GdTi₁₆Ge₁₅O₄₇N (P1) | r²SCAN+U+rVV10 | density: 4.28 g/cm³ | energy above competing phases: 139 meV/atom
InGa₂S₄ (Imm2) | r²SCAN+rVV10 | volume: 23.2 Å³ per atom
KHgB₂CN (Cm) | r²SCAN+rVV10 | density: 4.33 g/cm³ | energy above competing phases: 152 meV/atom | cohesive energy: 4.94 eV/atom | states at Fermi level: 0.25 per eV per atom
Sr₃Ag₂As₃ (Immm) | DFT (r2SCAN) | formation energy: -0.96 eV per atom
Li₁₀Lu₁₀O₁₉(2 0 1̄) (C2) | DFT (r2SCAN) | surface energy: 0.99 J/m²
KHf₈C₂N₈ (P2/m), NM calculation | DFT (r2SCAN) | formation energy: -1.59 eV per atom
Sr2AgGe3(PO4)6 (P1) | r²SCANh | volume: 12.1 Å³ per atom
Ni7In4Ge3 (P6/m), (0001) surface, slab: large | DFT (r2SCAN) | adsorption energy of H by r2SCAN: -0.76 eV | adsorption energy of S by r2SCAN: -1.50 eV | adsorption energy of H less that of S by r2SCAN: 0.74 eV